| Formula | Symmetry | Case | Functional | Remark | Result |
|---|---|---|---|---|---|
| Mg$_{2}$LaSnGe | #107 | - | HSE06 | doubtful: it includes the strain energy of another functional's geometry | E$_{f}$ -0.57 eV/atom |
| InGa$_{5}$Te$_{4}$S$_{2}$ | #8 | 2D sheet, 3-layer | LDA | doubtful | electron affinity χ 4.48 eV |
| Ag$_{6}$NiRh$_{2}$Au$_{3}$ | #65 | - | r2SCAN | - | volume per atom 16.3 Å³ per atom |
| B$_{5}$P$_{2}$AsSb$_{2}$ | #1 | - | r2SCAN | - | E$_{f}$ -0.03 eV/atom |
| TaMn2S6 | - | As substituting for S (next to 2 Mn and 1 Ta) in a sheet, 1 in 18 | BEEF-vdW | - | density of states N(E) averaged over approximately E$_{F}$ ± 0.4 eV 0.399 states/eV per atom; spin polarization near the Fermi level -44.30 %; net magnetic moment of the simulation cell (spin only) 14.15 μB; highest spin moment of any atom 2.517 μB |
| Ca$_{2}$Mg$_{2}$CuP$_{3}$ | #194 | neutral P-on-Cu antisite defect (PCu), 48-site supercell | HSE06 | - | theoretical largest spacing between adjacent energy levels near the Fermi level 0.711 eV; theoretical energy gap between occupied and unoccupied states 0.711 eV |
| Au2CuSn4 | C2/m | - | r2SCAN+D3(BJ)-ATM | - | density of states N(E) averaged over approximately E$_{F}$ ± 0.4 eV 0.366 states/eV per atom |
| Ca$_{2}$Rh$_{3}$PtSn$_{4}$ | #115 | neutral vacant Ca site (VCa), 30-site supercell | HSE06 | - | density of states N(E) averaged over approximately E$_{F}$ ± 0.4 eV 0.433 states/eV per atom |
| Mg$_{2}$LaZn$_{2}$ | #139 | (100) surface plane, 8.6-Å-thick slab | r2SCAN | - | E$_{vac}$ − E$_{F}$ 3.32 eV |
| ordered LaSe$_{0.5}$S$_{1.5}$ | #7 | - | MACE-MPA-0 (machine-learned potential) | - | volume per atom 23.8 Å³ per atom |
| VMoMn$_{4}$ | #216 | Ti on the Mn site (Ti$_{\mathrm{Mn}}$), 1 of 16 replaced | PBEsol | - | ΔE$_{sub}$ 0.50 eV |
| Hf3Rh2CuGaAl2 | Amm2 | (010) surface, 6.2 Å film | HSE06 | - | theoretical band-gap energy 0.00 eV |
| LaY$_{2}$Mn$_{4}$Sn$_{4}$ | #71 | - | PET-OMat-S (machine-learned potential) | - | polycrystalline shear wave velocity 2.310 km s⁻¹; Debye temperature from elastic constants 269.0 K |
| Li$_{2}$TeCl$_{6}$ | #162 | 2D sheet, 1-layer-thick film | r2SCAN+D3(BJ)-ATM | - | theoretical lowest direct band-gap energy E$_{dir}$ 3.353 eV |
| HfZr$_{2}$PtTe$_{8}$ | #156 | neutral vacant Zr site (VZr) (site 2 of 2), 36-site supercell | optB88-vdW | doubtful: the cell's symmetry or starting geometry may have kept it from a lower structure | density of states N(E) averaged over approximately E$_{F}$ ± 0.4 eV 0.369 states/eV per atom |
| copper aluminum ditelluride | #122 | Ge on the Te site (GeTe), 1 of 16 replaced | r2SCAN | - | ΔE$_{sub}$ 2.27 eV |
| G-phase MnAl$_{12}$ | - | Nb on the Mn site (NbMn), 1 of 4 replaced | HSE06 | - | density of states N(E) averaged over approximately E$_{F}$ ± 0.4 eV 0.254 states/eV per atom |
| CdI2-type palladium ditelluride | - | Sb on the Pd site (SbPd), 1 of 9 replaced | HISS | doubtful | density of states N(E) averaged over approximately E$_{F}$ ± 0.4 eV 0.359 states/eV per atom |
| fluorite-type PtSn$_{2}$ | - | Cr on the Pt site (CrPt), 1 of 8 replaced | SevenNet-0 (machine-learned potential) | - | ΔE$_{sub}$ 1.59 eV |
| GaBPSb | Cm | Ge substituting for P (next to 1 B), 1 in 6 | EV93 | - | density of states N(E) averaged over approximately E$_{F}$ ± 0.4 eV 0.119 states/eV per atom |
| Ni$_{5}$Al | #189 | - | MACE-MPA-0 (machine-learned potential) | - | volume per atom 11.2 Å³ per atom |
| monoclinic rubidium molybdate | - | Cl on the O site (ClO) (site 1 of 3), 1 of 16 replaced | HSE06@PBE | - | theoretical largest spacing between adjacent energy levels near the Fermi level 3.451 eV; theoretical energy gap between occupied and unoccupied states 2.288 eV; net magnetic moment of the simulation cell (spin only) 1 μB; highest spin moment of any atom 0.629 μB |
| Hf$_{3}$Zr$_{2}$Ge$_{3}$ | #193 | Ti on the Zr site (TiZr), 1 of 8 replaced | r2SCAN | - | density of states N(E) averaged over approximately E$_{F}$ ± 0.4 eV 0.477 states/eV per atom |
| AuAsTe | #2 | (100) surface plane, 11.8-Å-thick slab | rev-vdW-DF2 | - | E$_{vac}$ − E$_{F}$ 4.91 eV |
| Hf$_{3}$TaS$_{2}$Te$_{5}$Se | #6 | - | r2SCAN+D3(BJ) | - | density of states N(E) averaged over approximately E$_{F}$ ± 0.4 eV 0.359 states/eV per atom; Hill shear modulus 20.91 GPa; Young's modulus (Voigt–Reuss–Hill average) 50.44 GPa; formation energy referenced to the P2/m phases of Hf$_{3}$TaS$_{2}$Se$_{6}$ and Hf$_{3}$TaS$_{2}$Te$_{6}$ 8.030 meV/atom; Hill-averaged Poisson ratio 0.206 |
| Zr$_{3}$S$_{5}$Se | #1 | - | TPSSh | - | theoretical largest spacing between adjacent energy levels near the Fermi level 1.408 eV; theoretical energy gap between occupied and unoccupied states 1.408 eV |
| Ru$_{2}$Co$_{2}$CuAl$_{5}$ | #123 | (110) surface plane, 4.2-Å-thick slab | r2SCAN | doubtful | magnetic moment 0.32 μB/atom |
| YBiO$_{4}$ | #15 | (010) surface plane, 5.5-Å-thick slab | MACE-MPA-0+D3(BJ) (machine-learned potential) | - | surface energy 1.41 J/m² |
| HfNi$_{11}$P | #12 | neutral vacant Ni site (VNi) (next to 1 Hf, 12 Ni and 1 P), 26-site supercell | HSE06 | - | density of states N(E) averaged over approximately E$_{F}$ ± 0.4 eV 0.671 states/eV per atom |
| NaBa$_{3}$SrTa$_{3}$O$_{12}$ | #166 | - | HSE06 | - | volume per atom 14.0 Å³ per atom |
| Pb$_{2}$CdO$_{2}$Cl$_{2}$ | #12 | 2D sheet, 2-layer | rev-vdW-DF2 | - | electron affinity χ 3.36 eV |
| RuIrO$_{4}$ | #109 | (110) surface plane, 11.2-Å-thick slab | r2SCAN | - | E$_{vac}$ − E$_{F}$ 5.92 eV |